Calculations on P63mc 4H-SiC with 2.78% B occupancy of the Si sublattice (1.3×10²¹ cm⁻³) (dopants: neutral and periodic, site: hexagonal, neighbors: 4 C, lattice: undoped r2SCAN, site symmetry: 3m, SOC: off) with TASK on r2SCAN geometries (remark: not checked against measurements; another form is close in energy, and other methods may prefer it) yield a dopant scattering potential for holes (rms matrix element times cell volume, between states 0.79 Å⁻¹ apart and 0.27 eV from the band edge) of 59 eV Å³.